First-principles data

* Ba3Ti2Se6 in I4/mmm: PBEsol+SOC largest orbital moment on one atom, in size 0.015 μB
* TaTi4CN4 in P3m1: PBEsol+SOC largest orbital moment on one atom, in size 0.013 μB
* MnFeSe2 in P-4m2: rVV10+SOC largest orbital moment on one atom, in size 0.053 μB
* VTe2 (vanadium ditelluride) in P-3m1, +1.2% shear strain between [1-100] and [0001]: r²SCAN+SOC largest orbital moment on one atom, in size 0.023 μB